Q: What does detailed balance with unit sticking on RPBE//rev-vdW-DF2 give for AlI adsorbed on Al-terminated NiAl(100) (remark: the same calculation in rev-vdW-DF2 missed its lab check on binding energies)?
A: The log10 of the desorption rate constant in s⁻¹ (200 °C) is -10.0, the log10 of the desorption rate constant in s⁻¹ (300 °C) is -5.5 and the log10 of the desorption rate constant in s⁻¹ (400 °C) is -2.3.